Calculated properties

Task: estimate the PBEsol result for a 3-atom Co cluster on bare Si(100), with buckled dimers (p(2×2)) (lowest form found, unreacted with the surface) (remark: the same calculation in r2SCAN+rVV10 missed its lab check; an atom lies within the surface; rests on an intact structure that is metastable against reacting with the surface; a cluster changed between flat and heaped in this method; the flat form isn't level).
Answer: energy per metal atom referenced to the bulk phase of the metal 0.21 eV and E_b/n relative to isolated gas-phase atoms (positive = bound) 5.61 eV

Task: estimate the r²SCAN+rVV10 result for an adsorbed Cu6 cluster on an α-cristobalite SiO₂(101) slab with areal densities of 2.4 nm⁻² for OSi(CH3)3 and 2.4 nm⁻² for OH (lowest-energy structure found, unreacted with the surface) (remark: this method missed its lab check; may include a change of the surface itself; an atom lies within the surface).
Answer: energy per metal atom referenced to the bulk phase of the metal 1.72 eV, E_b/n relative to isolated gas-phase atoms (positive = bound) 2.42 eV, ΔE of fission into supported clusters of size 4 and 2 1.75 eV and ΔE of fission into supported clusters of size 3 and 3 2.84 eV